First-principles data

## gas-phase dissociation InCpMe2⁻ (rearranged) → InCpMe + CH3⁻
ωB97M-V//ωB97X-D3(BJ) results
remark: not checked against measurements
reaction energy for dissociation at 0 K: 3.03 eV

## the gas-phase dissociation In(iPr)3⁻ → In(iPr)2 + iPr⁻
ωB97M-V//ωB97X-D3(BJ) results
remark: not checked against measurements
reaction energy for dissociation at 0 K: 3.04 eV